DFT results

| Formula | Case | Method | Remark | V_O filling energy per ½F₂ (charge 0 vacant, +1 occupied, ε_F at the CBM, negative if energy is released) [eV] | V_O filling energy per ½F₂ (charge +2 vacant, +1 occupied, ε_F at the CBM, negative if energy is released) [eV] |
|---|---|---|---|---|---|
| one F atom replacing one O atom in a-InGaZnO₄ | where the host O had bonds of 1.89 Å to Ga, 2.02 Å to Zn and 2.18 Å to In | HSE06 (relaxed in HSE06) | a learned potential made the glass; not checked against measurements; one site in one model | -5.07 | -4.94 |